Computed values

HSE gives missing O atom near the interface of amorphous Al$_2$O$_3$ with amorphous SiO$_2$ (6.1 Å into the amorphous SiO2 from interface 1, total charge 0, reaction: among the atoms of Si-Si + H2O, a step that breaks O-H and forms Si-H) (remark: one path at one site in one model; a more direct path may be much lower; may include a change elsewhere in the stack; the start is hardly a minimum; the top is that of the reactants' approach, before the bond breaks; the bond breaks after this top; not checked against measurements) an E$_a$,fwd of 0.01 eV.

RPBE predicts that an O vacancy near the interface of nitrided SiO2 on the polar faces of 4H-SiC (0.4 Å into the amorphous SiO2 from interface 1, the Si face, (0001), of 4H-SiC against nitrided SiO2, total charge 0, reaction: Si-Si + NH3 → Si-NH2 + H-Si) (remark: one path at one site in one model; an end point may not be fully relaxed; may include a change elsewhere in the stack; the path dips below its start; not checked against measurements) has an E$_a$,fwd of 0.82 eV and a reaction energy ΔE$_r$ (E$_{FS}$ − E$_{IS}$) of -0.27 eV.

r²SCAN gives a Si dangling bond (backed by two Si and one Ge, a model of the Pb1 centre) near the interface of SiO$_2$/Si$_{0.75}$Ge$_{0.25}$(001) strained to Si (1.0 Å into the Si0.75Ge0.25 from interface 1, total charge -1, reaction: Si-H → H in one of that atom's back bonds) (remark: one path at one site in one model; a carrier stays in the bands, so the reacting atoms have another charge; the same calculation in HSE06 missed its lab check) an E$_a$,fwd of 1.93 eV, a barrier height for the reverse reaction of 0.05 eV and a reaction energy ΔE$_r$ (E$_{FS}$ − E$_{IS}$) of 1.88 eV.

HSE predicts that an N DB with three Ga back bonds near the SiO$_2$/Al$_{0.25}$Ga$_{0.75}$N interfaces on the polar faces (0.9 Å into the Al0.25Ga0.75N from interface 2, the N face, (000-1), of Al0.25Ga0.75N against SiO2, total charge 0, reaction: N-H → bare N + H on a nearby anion) (remark: one path at one site in one model; not checked against measurements) has an E$_a$,fwd of 1.19 eV, a barrier height for the reverse reaction of 0.41 eV and a reaction energy ΔE$_r$ (E$_{FS}$ − E$_{IS}$) of 0.78 eV.

HISS predicts that a near-interface Si dangling bond with three O back-bonds at SiO$_2$/Si-strained Si$_{0.5}$Ge$_{0.5}$(001) (3.6 Å into the amorphous SiO2 from interface 2, total charge 0, reaction: Si-H + HF → Si-F + H2) (remark: one path at one site in one model; the reactants have a lower arrangement; not checked against measurements) has an E$_a$,fwd of 1.29 eV and a reaction energy ΔE$_r$ (E$_{FS}$ − E$_{IS}$) of -1.55 eV.

r²SCAN gives a Ge dangling-bond centre with two Ge and one Si neighbours near the interface of SiO$_2$ and relaxed Si$_{0.25}$Ge$_{0.75}$(001) (0.5 Å into the Si0.25Ge0.75 from interface 2, total charge 0, reaction: Ge-H + H2O → Ge-OH + H2) (remark: one path at one site in one model; not checked against measurements) an E$_a$,fwd of 2.08 eV.

r²SCAN predicts that an O vacancy near the interface of monoclinic HfO2(001) on amorphous SiO2 (5.9 Å into the monoclinic HfO2 from interface 2, total charge +1, reaction: H in the O vacancy → the vacancy + H on a nearby anion) (remark: one path at one site in one model; not checked against measurements) has an E$_a$,fwd of 3.35 eV.

HSE gives a silicon dangling bond back-bonded to three nitrogen atoms near the interface of Si$_3$N$_4$ on polar Al$_{0.25}$Ga$_{0.75}$N faces (1.0 Å into the amorphous Si3N4 from interface 2, the N face, (000-1), of Al0.25Ga0.75N against Si3N4, total charge 0, reaction: Si-H + H′2 → Si-H′ + HH′) (remark: one path at one site in one model; not checked against measurements) an E$_a$,fwd of 1.79 eV, a barrier height for the reverse reaction of 2.46 eV and a reaction energy ΔE$_r$ (E$_{FS}$ − E$_{IS}$) of -0.67 eV.

r2SCAN+rVV10 predicts that a C dangling bond (backed by three C) near the SiO$_2$/diamond(111) interface (0.7 Å into the diamond from interface 1, total charge 0, reaction: C• + H2 → C-H + H) (remark: one path at one site in one model; not checked against measurements) has an E$_a$,fwd of 0.53 eV and a reaction energy ΔE$_r$ (E$_{FS}$ − E$_{IS}$) of 0.07 eV.

HSE predicts that Si dangling bond with two Si and one O back bonds near the Si(001)/HfO$_2$ interface (0.6 Å into the Si from interface 2, the lower (001) face of Si against HfO2, total charge -1, reaction: Si-H → bare Si + H in a nearby bond) (remark: one path at one site in one model; a carrier stays in the bands, so the reacting atoms have another charge; this method missed its lab check) has an E$_a$,fwd of 2.66 eV, a barrier height for the reverse reaction of 0.51 eV and a reaction energy ΔE$_r$ (E$_{FS}$ − E$_{IS}$) of 2.14 eV.

HISS gives an unbroken Si–O bond near the interface of HfO$_2$/SiO$_2$ on (110) silicon (1.0 Å into the amorphous SiO2 from interface 1, the upper (110) face of Si against SiO2, total charge 0, reaction: among the atoms of Si-O + H2, a step that breaks H-H and forms O-H and Si-H) (remark: one path at one site in one model; a more direct path may be much lower; may include a change elsewhere in the stack; the reactants have a lower arrangement; not checked against measurements) an E$_a$,fwd of 1.56 eV.

RPBE gives an O vacancy near the interface of Al2SiO5 on GaN(0001) (3.0 Å into the amorphous Al2SiO5 from interface 1, the Ga face, (0001), of GaN against Al2SiO5, total charge 0, reaction: the O vacancy + H2 → 2 H on its cations) (remark: one path at one site in one model; may include a change elsewhere in the stack; not checked against measurements) an E$_a$,fwd of 0.93 eV, a barrier height for the reverse reaction of 1.30 eV and a reaction energy ΔE$_r$ (E$_{FS}$ − E$_{IS}$) of -0.37 eV.